{"formula": "Cu26Pb", "sg": "#225", "xc": "PBEsol", "K_0 [GPa]": 157}
{"formula": "ScAu4", "sg": "#87", "xc": "r²SCAN", "K_0 [GPa]": 144}
{"formula": "MgCu26", "sg": "#225", "xc": "r²SCAN", "K_0 [GPa]": 155}
{"formula": "TiSi31", "sg": "I-43m", "xc": "r²SCAN", "K_0 [GPa]": 93}
{"formula": "YCu26", "sg": "#225", "xc": "r²SCAN", "K_0 [GPa]": 147}
{"formula": "Sr2AgO2Br", "sg": "#166", "xc": "r2SCAN+rVV10", "K_0 [GPa]": 56}
{"formula": "Ga27As26S", "sg": "F-43m", "xc": "r²SCAN", "K_0 [GPa]": 68}
{"formula": "Ga27SbAs26", "sg": "#216", "xc": "r²SCAN", "K_0 [GPa]": 71}